compound  symmetry  case  method  remark  result
reaction 5 Mo(C₆H₆)₂(g) + 3 SiH₄(g) → Mo₅Si₃(s) + 10 C₆H₆(g) + 6 H₂(g)  -  -  optB88-vdW//rev-vdW-DF2  this method missed its lab check, putting depositions too far uphill  ΔE_elec of reaction -10.87 eV; Gibbs free energy of reaction at 200 °C and 1 bar partial pressure of each gas -16.25 eV; Gibbs free energy of reaction at 300 °C and 1 bar partial pressure of each gas -17.34 eV; Gibbs free energy of reaction at 400 °C and 1 bar partial pressure of each gas -18.43 eV
non-crystalline In-Zn oxide of metal composition In:Zn = 1:2  -  O atom (bonded to 1 In and 3 Zn at 1.90 to 2.15 Å), pristine, quenched model 7  r2SCAN with semicore states  such values missed their lab check; a learned potential made the glass  NQCC C_Q for ¹⁷O -1.66 MHz
4H-SiC  P63mc  As on Si's site next to Be on Si's site, 4H polytype, charge -1, on the Si site with 4 C at 1.89 to 1.90 Å  r²SCAN  such values missed their lab check  Si 2p EB(defective) − EB(pristine) in the initial-state picture for an atom 3.4 Å from the defect centre -0.62 eV; Si 2p ΔBE (initial state, defective minus perfect crystal, 4-atom average at 4.0 Å from the defect center) -0.63 eV; Si 2p EB(defective) − EB(pristine) in the initial-state picture for an atom 4.5 Å from the defect centre -0.63 eV
metathesis reaction WH₃Cl₃ + BH₃ → WH₄Cl₂ + BH₂Cl in the gas phase  -  -  collision-limit rate theory on ωB97M-V//ωB97X-D3(BJ)  not checked against measurements; no saddle was found, and the real rate may be far lower; the path was sought to a higher form of the product, so it may be slower  upper bound on log10(k∞/cm³ molecule⁻¹ s⁻¹) at 100 °C -9.3; upper bound on log10(k∞/cm³ molecule⁻¹ s⁻¹) at 200 °C -9.3; upper bound on log10(k∞/cm³ molecule⁻¹ s⁻¹) at 300 °C -9.2; upper bound on log10(k∞/cm³ molecule⁻¹ s⁻¹) at 400 °C -9.2